Simulation summary

HSE06 hybrid DFT gives InAl2Sb3 (space group Cc) a computed smallest direct gap of 1.583 eV. DFT (PBEsol) gives an yttrium-for-lanthanum substitution in La3CSb (space group Pm-3m, No. 221) (site fraction 1/24) a substitution energy of -0.12 eV.